r²SCAN gives an O vacancy near the interface of the (001) face of monoclinic HfO2 on amorphous SiO2 (2-coordinated site (all Si) in amorphous SiO2, 3.5 Å away from interface 2) (remark: one site in one model; includes a wider rearrangement of the stack; the same calculation in HSE06 missed its lab check) a thermodynamic transition level ε(+2/0) referenced to the valence band maximum of monoclinic HfO2 of 1.23 eV.